DFT results

When an O atom (neighbours In at 2.02 Å (which has 5 O), In at 2.05 Å (5 O), In at 2.19 Å (6 O); 2.14 Å from the defect) at an O vacancy (charge +2; the missing O was bonded to 4 In; nearest metals In at 2.3 Å, In at 2.3 Å, In at 2.5 Å, In at 2.7 Å and Ga at 3.8 Å) in amorphous indium gallium oxide with an atomic In:Ga ratio of 2:1 is calculated with r2SCAN ΔSCF (remark: not checked against measurements; a learned potential made the glass; without the cell's charged background, about 0.2 eV higher per unit of positive charge), the core-level O 1s binding-energy shift (relative to its element's mean in the defect-free film) is -0.37 eV.
We ran LAK on r2SCAN geometries on Zn2SnO4 (P4122) with Hf on 6.25% of the Sn sites (7.7×10²⁰ cm⁻³) (periodic array of neutral dopants, at the undoped r2SCAN lattice, no spin-orbit coupling) (remark: not checked against measurements) and found that its shift of the valence band edge on doping (aligned at the host's cores) is -0.005 eV, its spectral weight kept by the valence band edge is 100 %, its share of the valence band edge on Hf is 0.1 %, its shift of the conduction band edge on doping (aligned at the host's cores) is 0.072 eV, its spectral weight kept by the conduction band edge is 98 % and its share of the conduction band edge on Hf is 0.5 %.
We ran r2SCAN on the 24 Ga atoms in amorphous In-Ga-Zn oxide (In:Ga:Zn = 3:2:1) (defect-free, quenched sample 6) (remark: not checked against measurements; a learned potential made the glass) and found that its standard deviation over atoms of the initial-state Ga 1s shift is 0.22 eV, its lowest initial-state Ga 1s binding-energy shift (relative to their mean) is -0.46 eV and its highest initial-state Ga 1s binding-energy shift (relative to their mean) is 0.39 eV.
When an O atom (bonded to 3 Ga; 2.89 Å from the defect) at an O vacancy holding one H (charge +1; as H on metal; the missing O was bonded to 2 Ga and 1 Zn; nearest metals Ga at 1.8 Å, Zn at 2.0 Å, Ga at 2.8 Å, Ga at 3.5 Å and Ga at 3.6 Å) in amorphous Ga-Zn oxide (Ga:Zn = 1:1) is calculated with HSE06 on r2SCAN geometries (remark: such values missed their lab check; a learned potential made the glass), the quadrupole coupling C_Q of ¹⁷O is 5.48 MHz.
We ran HSE06 on germanium interstitial migration in zircon-type ZrSiO<sub>4</sub> (path: the lowest for long-range travel along one line, charge +4) (remark: depends on the cell's size; a rival form or path lies close; not checked against measurements) and found that its lowest principal value of the saddle's elastic dipole less the ground state's orientation average (positive if it expands the crystal) is -10.8 eV, its middle principal value of the saddle's elastic dipole less the ground state's orientation average (positive if it expands the crystal) is -8.6 eV and its highest principal value of the saddle's elastic dipole less the ground state's orientation average (positive if it expands the crystal) is 4.9 eV.
When the reaction Al(CH3CH(CH2)CH3)Cl* → Al(CH3CH(CH2)CH3)* + Cl* on Al/Ru-terminated RuAl(110) is calculated with RPBE//rev-vdW-DF2 (remark: this method puts whole depositions too far uphill), the reaction energy (each species adsorbed separately) is -0.13 eV.
When the band of the antisymmetric Si-O stretch of O bonded to two Si (mixed with the O-C stretch of CH3 bonded to O; one mode per cell) at the reacting site after the step O-H* + Si(nPr)(OMe)3 → O-Si(OMe)3* + C3H8 on amorphous SiO<sub>2</sub> surface with 4.1 OH groups per nm² (computational cell 1.5 nm² in area) is calculated with PBEsol (remark: one small patch, and a learned potential made the glass; the product may have lower forms), the mean length of the stretching bonds is 1.624 Å.
When the gas-phase dissociative electron attachment e⁻ + MnCp(CO)2(N2) → Mn(CO)2(N2) + Cp⁻ is calculated with B2GP-PLYP-D3(BJ)//ωB97X-D3(BJ) (remark: not checked against measurements; the double hybrid and the other functionals disagree; spin-contaminated), the thermochemical threshold energy at 0 K is 4.35 eV.
We ran r2SCAN on HSE06 geometries on an osmium dopant on a hafnium site (Os<sub>Hf</sub>) in m-hafnia (charge -3, spin 1/2, about C1 symmetry, nucleus: Os with 4 O at 1.97 to 2.09 Å and 1 Hf at 2.62 Å, part of the defect and with the most spin) (remark: transition-metal guests' couplings missed their lab check; this charge is never the stable one; the orbital term is left out, and may be large; the isotropic part lacks core polarization; in a test radical the isotropic part was over 25% off the all-electron value) and found that its axial ¹⁸⁹Os hyperfine coupling b (A∥ = a + 2b) is -60.4 MHz.
We ran HSE06 (partly with r2SCAN force constants) + T-matrix and Boltzmann transport on Ru on C's site in 4H-SiC (P63mc) (4H polytype, quasi-cubic (k) C site, neutral, 1e20 defects/cm³, 300 K, relaxation-time approximation) (remark: the same calculation in r2SCAN missed its lab check; from a small supercell, whose images affect the defect strongly; rough, as it relaxed to another structure than r2SCAN's; that move may be an artifact of one k-point) and found that its phonon frequency (below which 50% of the heat is carried) is 2.1 THz and its phonon mean free path (below which 50% of the heat is carried) is 1500 nm.
We ran DD-r2SCAN on a complex of an yttrium dopant on an aluminum site and a zinc dopant on an aluminum site (Y<sub>Al</sub>–Zn<sub>Al</sub>) in wurtzite aluminum nitride (ground-state structure at each charge state q) (remark: not checked against measurements) and found that its relaxation volume (charge -1, Fermi level at the valence band top) is 16.4 Å³, its relaxation volume (charge -1, Fermi level at the conduction band bottom) is 9.4 Å³, its slope of the formation energy with tensile biaxial strain in the (001) plane (charge -1, Fermi level at the valence band top) is -503 meV/%, its slope of the formation energy with tensile strain under uniaxial stress along [100] (charge -1, Fermi level at the valence band top, minimum over orientations) is -181 meV/% and its slope of the formation energy with tensile strain under uniaxial stress along [100] (charge -1, Fermi level at the valence band top, maximum over orientations) is -175 meV/%.
We ran transition-state theory on RPBE with PBEsol's prefactor on a niobium adatom on zirconium (0001) (remark: the same calculation in r2SCAN+rVV10 missed its lab check on barriers; the slab's magnetism may be an artefact) and found that its rate per path of hopping in the easiest direction (25 °C) is 1.4e+10 s⁻¹ and its rate per path of hopping in the easiest direction (100 °C) is 3.4e+10 s⁻¹.
When planar-constrained hexagonal h-AlN with 12.5% of the cations replaced by Li and 25% by Si (0 GPa, Al<sub>30</sub>Si<sub>12</sub>Li<sub>6</sub>N<sub>48</sub> quasirandom supercell, single configuration) is calculated with r2SCAN+rVV10, the volume per cation site is 18.95 Å³ and the c/a ratio is 1.233.
We ran RPBE//rev-vdW-DF2 on hydrogen loss from adsorbed CH<sub>3</sub>CH<sub>2</sub>I (CH<sub>3</sub>CH<sub>2</sub>I* → CH<sub>2</sub>CH<sub>2</sub>I* + H*) on the Rh(111) slab carrying 1.9 preadsorbed C5H4Me groups per nm² (slab area 1.57 × 10⁻¹⁴ cm² per cell) (remark: only an estimate, as no saddle converged; a reactant or product has no intact minimum; further bonds break past the saddle; the reactant is unbound in this method, so this means little) and found that its activation barrier from the adsorbed reactant is 1.32 eV.
We ran r2SCAN+rVV10 on SiMe4 adsorbed on bare Pd(111) (coverage 0.95 per nm², intact) and found that its deformation energy of the surface is 0.00 eV, its deformation energy of the adsorbate is 0.03 eV, its interaction energy of the deformed adsorbate and surface is -0.77 eV and its nonlocal dispersion term of the adsorption energy is -0.44 eV.
We ran r2SCAN+rVV10 with HSE06 band edges on a bromine dopant on a selenium site (Br<sub>Se</sub>) in paraguanajuatite (bismuth(III) selenide) (substitutional on Wyckoff site 6c, surrounded by 3 bismuth atoms at a mean 2.85 Å, atoms taken from and returned to the pure elements) (remark: not checked against measurements) and found that its formation energy with Fermi level in mid gap is -0.51 eV and its most stable charge with Fermi level in mid gap is 1 e.